Calculated properties

Q: What does r2SCAN+D3(BJ) give for Cd substituting for V in TiVCl6 (C2/m) (1 in 4)?
A: The substitutional energy is 1.60 eV.

Q: What does LDA give for a sheet of PtSe2Br2 (C2/m) (3 layers)?
A: The E_vac − E_VBM is 6.05 eV.

Task: estimate the r2SCAN result for In-site Mn in CsCl-type InRh (1 in every 16 substituted).
Answer: density of electronic states g(E) within roughly 0.4 eV on either side of the Fermi level 0.434 states/eV per atom, spin polarization near the Fermi level 4.11 %, total spin moment ms of the cell 5.229 Bohr magnetons and max. atomic spin moment ms 4.258 Bohr magnetons

Task: estimate the HSE06 result for Zr-site Pb in yttrium zirconium tantalum nitride (Y₃Zr₃TaN₈) (R-3m, no. 166) (1 in every 12 substituted).
Answer: substitutional energy 7.13 eV

Q: What does r2SCAN give for Cr-site Mo in calcium chromium nickel arsenide (CaCrNiAs₂) (I-4m2, no. 119) (1 in every 5 substituted) (remark: doubtful)?
A: The substitutional energy is 0.28 eV.

Q: What does HSE06 give for intermetallic La₂Pd₆Sn(10-11) surface (P-3m1, no. 164) (7.7 Å thick)?
A: The density of electronic states g(E) within roughly 0.2 eV on either side of the Fermi level is 0.339 states/eV per atom.

Q: What does r2SCAN give for intermetallic CuIn (I4/m, no. 87)?
A: The density of electronic states g(E) within roughly 0.4 eV on either side of the Fermi level is 0.344 states/eV per atom.

Task: estimate the SCAN+rVV10 result for Cs-site Ba in ZrCs₂Br₅I (I4mm, no. 107) (1 in every 8 substituted) (remark: doubtful: it includes the strain energy of another functional's geometry).
Answer: substitutional energy -0.45 eV